[r²SCAN] InNi2SeS2 (Cc): average QTAIM atomic volume of Ni = 13.6 Å³, average QTAIM atomic volume of In = 19.3 Å³, average QTAIM atomic volume of Se = 26.9 Å³, average QTAIM atomic volume of S = 24.1 Å³
[r²SCAN] Ag2AlF6 (P21/c): average QTAIM atomic volume of Ag = 17.3 Å³, average QTAIM atomic volume of Al = 3.0 Å³, average QTAIM atomic volume of F = 13.9 Å³
[r²SCAN+rVV10] AlGa3Sb4 (P-43m): average QTAIM atomic volume of Ga = 20.6 Å³, average QTAIM atomic volume of Al = 10.1 Å³, average QTAIM atomic volume of Sb = 39.3 Å³
[r²SCAN] Y2Pt4CuAs3 (P-4m2): average QTAIM atomic volume of Y = 15.7 Å³, average QTAIM atomic volume of Pt = 21.8 Å³, average QTAIM atomic volume of Cu = 13.0 Å³, average QTAIM atomic volume of As = 17.2 Å³
[r²SCAN] RhEu2H7 (C2/c): average QTAIM atomic volume of Eu = 19.7 Å³, average QTAIM atomic volume of Rh = 16.6 Å³, average QTAIM atomic volume of H = 8.0 Å³
[r²SCAN] InPd2Y5 (I4/mcm): average QTAIM atomic volume of Y = 19.5 Å³, average QTAIM atomic volume of Pd = 32.5 Å³, average QTAIM atomic volume of In = 45.3 Å³
[r²SCAN] NpCr2Na2S6 (C2/m): average QTAIM atomic volume of Na = 9.5 Å³, average QTAIM atomic volume of Cr = 9.9 Å³, average QTAIM atomic volume of Np = 18.6 Å³, average QTAIM atomic volume of S = 28.9 Å³
[r²SCAN] EuHCl (P4/nmm): average QTAIM atomic volume of Eu = 19.4 Å³, average QTAIM atomic volume of H = 9.8 Å³, average QTAIM atomic volume of Cl = 26.6 Å³
[r²SCAN] hexagonal FeGe (P6/mmm): average QTAIM atomic volume of Fe = 11.3 Å³, average QTAIM atomic volume of Ge = 18.1 Å³
[r²SCAN] YLaSbO2 (I4mm): average QTAIM atomic volume of La = 20.4 Å³, average QTAIM atomic volume of Y = 14.6 Å³, average QTAIM atomic volume of Sb = 44.6 Å³, average QTAIM atomic volume of O = 13.5 Å³
[r²SCAN] Zr6Ge2B (P-62m): average QTAIM atomic volume of Zr = 17.3 Å³, average QTAIM atomic volume of Ge = 25.2 Å³, average QTAIM atomic volume of B = 17.3 Å³
[r²SCAN] InZn2Pd4Ti (P4/mmm): average QTAIM atomic volume of Ti = 9.9 Å³, average QTAIM atomic volume of Pd = 18.1 Å³, average QTAIM atomic volume of Zn = 12.3 Å³, average QTAIM atomic volume of In = 14.8 Å³